At the r²SCAN+rVV10 level, an antiparallel bilayer of H-WTe2 on HfS2 with its upper layer shifted 5/6 of the cell's long diagonal from AbC CbC stacking (sites lettered from the bottom, anions in capitals, strained to a common lattice, AbC AcA is at 1/3) (remark: not checked against measurements; rough, as the gap is nearly or fully closed) shows an energy relative to AbC AcA stacking of 55.71 meV per unit cell, a vertical distance between the nearest atomic planes of adjacent layers of 3.648 Å and a potential step ΔV (upper minus lower vacuum) of 278.6 mV.